Simulation summary

Q: What does PBEsol with the coupling to phonons give for Nb5Ge4 (Pnma)?
A: The Sommerfeld coefficient γ is 22.46 mJ/(mol K²).

Q: What does PBEsol with the coupling to phonons give for δ-NbNi3?
A: The Sommerfeld coefficient γ is 8.08 mJ/(mol K²).

Q: What does PBEsol with the coupling to phonons give for Ca3Pd4P4 (Pmmm, No. 47)?
A: The Sommerfeld coefficient γ is 11.84 mJ/(mol K²).